Computed values

amorphous multicomponent oxide with In, Ga and Zn cations in a mole ratio of 4:2:3, O atom (bonded to 1 Ga and 3 Zn; 3.22 Å from the defect) at an O vacancy (charge 0; the missing O was bonded to 1 In, 1 Ga and 1 Zn; nearest metals Ga at 1.5 Å, Zn at 1.6 Å, In at 2.1 Å, In at 3.2 Å and In at 3.4 Å); r2SCAN meta-GGA (remark: not checked against measurements; a learned potential made the glass; with the core hole its sign may differ); initial-state chemical shift of the O 1s binding energy from its mean in the defect-free film 0.29 eV; ΔE_B(O 1s, initial state) with respect to the same site in the defect-free cell 0.04 eV